Calculated properties

At the r²SCAN level, a Ga dangling bond (backed by three N) with Mg in place of the Ga near the interface of Si3N4 on the polar faces of GaN (0.6 Å into the GaN from interface 1, the Ga face, (0001), of GaN against Si3N4) (remark: one site in one model; not checked against measurements) shows a passivation reaction energy (negative if exothermic) exchanging atoms with hcp Mg and α-Ga (Fermi level at mid-gap of GaN) of -0.93 eV.